Calculated properties

## BP (F-43m) with 6.25% of the B atoms replaced by Cd (2.7×10²¹ cm⁻³), without spin-orbit coupling, periodic arrangement of neutral dopant atoms, undoped bulk r2SCAN cell dimensions
TASK on r²SCAN geometries results
remark: not checked against measurements; its carriers are neither clearly free nor bound; the valence band edge is ill-defined
energy shift upon doping of the lowest component of the split valence band maximum: -1.214 eV
lowest-sublevel spectral weight of the split valence band edge E_v: 30 %
ΔE on doping of the 2nd-lowest split VBM level: 0.733 eV
spectral weight of the second-lowest VBM-derived level: 62 %

## alpha-cristobalite SiO2(101) with mixed OSiMe3/OH termination (2.4 and 2.4 groups/nm², respectively), band of the O-H stretch of OH bonded to Si (2 modes per cell) at the reacting site before the step O-H* + HfCl4 → O-HfCl3* + HCl, A_cell = 1.6 nm²
rev-vdW-DF2 results
remark: one of several forms of this termination
average interatomic distance in the bonds that stretch: 0.974 Å

## HfO2 (monoclinic, (001) orientation) on SiO2 (amorphous), O atom (bonded to 4 Hf at 2.14 to 2.27 Å; 2.4 Å from the defect's centre; 5.1 Å into the monoclinic HfO2 from the interface) at an O vacancy (charge 0; 5.9 Å into the monoclinic HfO2 from the interface) in a stack
PBEsol ΔSCF on HSE06 geometries results
remark: atoms' shifts narrowly missed their lab check; one small model of the interface
O 1s BE shift vs. the mean BE inside defect-free m-HfO2: 0.37 eV
initial-state contribution to the O 1s core-level shift relative to the average line inside defect-free monoclinic HfO2: 0.45 eV
final-state (screening) contribution to the O 1s binding-energy shift with respect to the mean peak position inside the monoclinic HfO2 without the defect: -0.08 eV

## w-Al0.67Sc0.33N(0001) capacitor (Pt(111) electrodes, shorted, V = 0), 8 cation planes thick, ordered alloy with zigzag chains of the rarer cation, fcc Pt strained to fit the film, abrupt single-domain model, with Hf in place of all the outermost cations at its top interface, polarized away from the top interface, planes counted from the interface that the polarization points away from
r²SCAN+rVV10 results
remark: not checked against measurements
layer-resolved density of states at E_F for cation layer 1: 0.041 per eV per cation
layer-resolved density of states at E_F for cation layer 2: 0.00087 per eV per cation
layer-resolved density of states at E_F for cation layer 3: 0.00020 per eV per cation
layer-resolved density of states at E_F for cation layer 4: 7.5e-05 per eV per cation
layer-resolved density of states at E_F for cation layer 5: 0.00046 per eV per cation
layer-resolved density of states at E_F for cation layer 6: 0.00098 per eV per cation

## amorphous gallium zinc oxide with an atomic Ga:Zn ratio of 1:5, O atom (bonded to 1 Ga and 3 Zn; 3.87 Å from the defect) at an O vacancy holding one H (charge +1; as H on metal; the missing O was bonded to 4 Zn; nearest metals Zn at 1.9 Å, Zn at 2.0 Å, Zn at 2.0 Å, Zn at 2.4 Å and Zn at 3.1 Å)
HSE06 on r²SCAN geometries results
remark: such values missed their lab check; a learned potential made the glass
oxygen-17 quadrupolar coupling C_Q: -2.89 MHz

## hexagonal SiC (silicon carbide) in P63mc, #186, 6H phase, sheared along [2-1-10] on (0001), remaining stresses zero
HSE06 on r²SCAN geometries results
remark: on a coarse k-mesh that may miss the band edges
bandgap at the r2SCAN peak stress: 0.80 eV

## amorphous gallium zinc oxide with an atomic Ga:Zn ratio of 1:1, Zn atom (bonded to 4 O; 3.34 Å from the defect) at interstitial H (charge -1; as H on metal; nearest metals Ga at 1.5 Å, Zn at 2.8 Å, Zn at 2.9 Å, Ga at 3.1 Å and Ga at 3.2 Å)
r2SCAN meta-GGA results
remark: not checked against measurements; a learned potential made the glass; usually not the lowest form at this charge; without the cell's charged background, about 0.2 eV higher per unit of positive charge; with the core hole its sign may differ
initial-state Zn 1s core-level shift (CLS) from the mean Zn binding energy in the defect-free film: 0.29 eV
defect-induced initial-state shift in the Zn 1s binding energy of the same atom: -0.01 eV

## the aqueous cleavage of the Si-Si bond of SiH(SiH3)2-SiH3 (a cluster model of silicon) by OH⁻, 2 further explicit waters, etchant at 1 mol/L, associative path
DLPNO-CCSD(T)/CBS//B3LYP-D4 plus ωB97M-V/SMD solvation results
remark: this method missed its lab check
Gibbs free energy change from the separated reactants to the product complex at 25 °C: -58.7 kJ mol⁻¹

## interstitial La atom in low-density a-SiO2, E_F halfway between the valence and conduction band edges
r2SCAN meta-GGA results
remark: not checked against measurements; the glass is a bond-switching model; a higher charge may be more stable
preferred charge state: 1 e

## ZrO2(-111) (monoclinic, hydroxylated, bridging OH at 4.5 nm⁻²), O atom (bonded to C, and to Zr of the surface) of intact adsorbed dicobalt hexacarbonyl tert-butylacetylene, 0.75 nm⁻² coverage
HSE06 ΔSCF on r²SCAN+rVV10 geometries results
remark: not checked against measurements; at best metastable, as a reacted form is lower; less sure, as electrons probably drifted into a level that the hole pulls down
core-level O 1s binding-energy shift (relative to O bonded to C in gaseous CCTBA): -0.70 eV

## SiHI2 adsorbed on Ru/Si-terminated CsCl-type RuSi(110) precovered with 2.1 tmm per nm², 0.97 nm² cell, tmm: trimethylenemethane
r²SCAN+rVV10//rev-vdW-DF2 results
remark: the same calculation in rev-vdW-DF2 missed its lab check on clean surfaces
ΔE_f (vs. HI(g), SiH4(g), H2(g)): -3.62 eV
adsorption energy difference from the bare surface (positive if weaker): 0.03 eV

## W(110)/amorphous Al2O3/W(110) stack, W atom (bonded to 14 W at 2.73 to 3.22 Å; 4.4 Å into the electrode from the electrode's outer plane) in a stack
r2SCAN meta-GGA results
remark: one small model of the interface; the stack has a lower, rebuilt form
ground-state net Bader charge on the tungsten atom: -0.02 e

## bare Ge(100), with buckled dimers (p(2×2)), surface Ge atom (bonded to 3 Ge, and to O of the adsorbate; 0.6 Å below the adsorbate-free surface's top heavy atom) beside intact adsorbed hexafluoroacetylacetone (enol), coverage 0.78 per nm²
r²SCAN on r²SCAN+rVV10 geometries results
net Bader charge of the germanium atom in the ground state: 0.52 e
Bader charge on Ge in the core-hole state, including the charge of the hole: 0.30 e

## amorphous In-Ga-Zn oxide (In:Ga:Zn = 3:2:1), Ga atom (neighbours O at 1.86, 1.87, 1.99 and 2.04 Å; H at 1.67 Å; nearest metal Zn at 2.85 Å; 1.67 Å from the defect) at interstitial H (charge -1; as H on metal; nearest metals Ga at 1.7 Å, Zn at 1.7 Å, Ga at 2.4 Å, In at 2.9 Å and In at 2.9 Å)
HSE06 on r²SCAN geometries results
remark: such values missed their lab check; a learned potential made the glass; usually not the lowest form at this charge; the sign means little, as η is near 1
⁷¹Ga C_Q: -23.8 MHz
electric field gradient asymmetry parameter: 1

## hydrogen interstitial defect in a-In-Ga-O, In/Ga = 3/1, 180-atom model no. 2
r²SCAN + transition-state theory results
remark: a learned potential made the glass; the activation energy is too high, to judge by measurements
log10 D_0 (cm²/s), q = +1, 100–400 °C: -2.7

## amorphous indium zinc oxide with an atomic In:Zn ratio of 2:1, O atom (neighbours In at 2.13 Å (which has 6 O), In at 2.17 Å (6 O), In at 2.17 Å (5 O); 2.62 Å from the defect) at an O vacancy holding two H (charge 0; as two H on metals; the missing O was bonded to 2 In and 2 Zn; nearest metals Zn at 2.1 Å, In at 2.3 Å, In at 2.5 Å, In at 3.0 Å and Zn at 3.3 Å)
r2SCAN meta-GGA results
remark: such values missed their lab check; a learned potential made the glass; includes a lasting rearrangement of the glass
oxygen-17 quadrupolar coupling C_Q: 2.71 MHz
electric field gradient asymmetry parameter: 0.56